Within PBEsol + Landauer transport, Sc-decorated Σ3 (112)[1-10] coherent twin boundary of bcc Mo (Mo-site substitution, solute areal density 8.22 nm⁻²) (remark: the same calculation in r2SCAN missed its lab check on pure metals' clean boundaries; the solute hardly binds there; the solute's site lies off the boundary plane; the solute changed the boundary's structure; may not be converged) is found to have an additional specific resistance due to the solute of 0.372 fΩ m², an ASR (area-specific resistance) of 1.02 fΩ m², an electron reflection coefficient R (mean) of 55.9 % and a conductance per area from the Landauer formula of 0.5475 ×10¹⁵ S/m².
Within PBEsol + Landauer transport, the S-decorated (10-13)[1-210] symmetric tilt grain boundary in hcp Ru (Ru-site substitution, solute areal density 1.5 nm⁻²) (remark: the same calculation in r2SCAN missed its lab check on pure metals' clean boundaries; may not be converged) is found to have an additional specific resistance due to the solute of 0.079 fΩ m², an ASR (area-specific resistance) of 0.399 fΩ m², an electron reflection coefficient R (mean) of 41.2 % and a conductance per area from the Landauer formula of 1.031 ×10¹⁵ S/m².
tantalum on the Ru sublattice at the Σ3 (111)[1-10] symmetric tilt grain boundary in RuAl with the CsCl structure (6.49 solutes per nm² of boundary) was studied in LAK + Landauer transport (remark: the same calculation in r2SCAN missed its lab check on pure metals' clean boundaries; may not be converged), where its additional specific resistance due to the solute equals 2.76 fΩ m², its ASR (area-specific resistance) equals 4.29 fΩ m², its electron reflection coefficient R (mean) equals 85.6 % and its conductance per area from the Landauer formula equals 0.1997 ×10¹⁵ S/m².
Within LAK + Landauer transport, the Ag-doped Σ5 (310)[001] symmetric tilt grain boundary in bcc W (W-site substitution, solute areal density 1.26 nm⁻²) (remark: the same calculation in r2SCAN missed its lab check on pure metals' clean boundaries; may not be converged) is found to have an additional specific resistance due to the solute of 0.35 fΩ m², an ASR (area-specific resistance) of 1.64 fΩ m², an electron reflection coefficient R (mean) of 55.6 % and a conductance per area from the Landauer formula of 0.3394 ×10¹⁵ S/m².